Ta-for-Ti substitution at the (011) twin boundary of C54-TiSi₂, 0.88 solute atoms per nm², with a the shortest axis and c the longest by r²SCAN (remark: not checked against measurements; the solute's site lies off the boundary plane) → lowest segregation energy relative to the same kind of site in bulk TiSi₂ (negative if bound) 0.07 eV